According to SOGGA, tetragonal MgNb2Si2 [P4/mbm] has a density of states within about 0.2 eV of the Fermi level of 0.684 states/eV per atom.
At the DFT-r2SCAN level, trigonal O6PtSSr [P312] shows a formation energy of -1.44 eV per atom.
According to TASK, rhombohedral ordered Cd0.75Mg0.25S0.75Te0.25 [R3m] has a calculated smallest direct gap of 2.567 eV.
According to AM05, ZrRuAg2 [P4/mmm] has a density of states within about 0.2 eV of the Fermi level of 0.145 states/eV per atom.
At the SevenNet-0 (machine-learned potential) level, monoclinic NbO2S4SnTa [Cm] shows an elastic Debye temperature of 239.4 K.
According to DFT (LDA), trigonal N6TiZr5 [P-3m1] has a density of states within about 0.4 eV of the Fermi level of 0.358 states/eV per atom.
At the PET-MAD-S 1.6 (machine-learned potential) level, tetragonal ordered Cs0.5Rb0.5HI2 [I422] shows a volume of 40.1 Å³ per atom.
According to DFT-r2SCAN, monoclinic AsMg5P7 [Cm] (remark: without LO-TO splitting) has a highest zone-center phonon of 506 cm⁻¹.
At the DFT-r2SCAN level, NiAs-type scandium monotelluride (under uniaxial strain of +3% in the [11-20] direction, other dimensions fixed) (remark: without LO-TO splitting) shows a highest zone-center phonon of 203 cm⁻¹.
According to DFT-r2SCAN, cubic CsKSe [F-43m] (remark: without LO-TO splitting) has a highest zone-center phonon of 100 cm⁻¹.
According to SCAN+rVV10, SnZrS2Te2 [Cm] has a volume of 28.3 Å³ per atom.
At the DFT-PBEsol level, tetragonal Li3Zn [I4/mmm] (fixed ZnAl3 cell) shows a resistivity times mean free path, ρλ (in the basal plane) of 9.234 10⁻¹⁶ Ω m² and a resistivity times mean free path, ρλ (along c) of 9.089 10⁻¹⁶ Ω m².
According to DFT-HSE06, rhombohedral AlBaInPd [R3m] has a lowest optical phonon at the zone centre (negative if imaginary) of 67.64 cm⁻¹.
At the PET-OMat-S (machine-learned potential) level, rhombohedral Br6CoPt [R-3] shows a bulk modulus of 28 GPa.
According to DFT-r2SCAN, tetragonal NaAlI4 (sodium tetraiodoaluminate) [I-4] has a lowest optical phonon at the zone centre (negative if imaginary) of 19.45 cm⁻¹, a mean electronic relative permittivity of 2.873, a long-wavelength refractive index (mean over directions) of 1.695 and a birefringence (extraordinary less ordinary index) of 0.011.
According to HSEsol, Bi4S4ICl3 [P3m1] (remark: doubtful: it includes the strain energy of another functional's geometry) has an energy of mixing from BiSCl and BiSI in the P3m1 structure of 0.659 meV/atom.